Simulation summary

Crystal, Symmetry, Functional, Theoretical band gap [eV]
In2AlGaB2P6, P1, optB88-vdW, 0.64
NaAlSe2, "P-3m1, #164", DFT (r2SCAN), 2.38
Rb2KIrBr6, "Fm-3m, #225", PBE0-1/3, 4.58
NiAs-type ScTe, P63/mmc, r2SCAN+rVV10, 0.00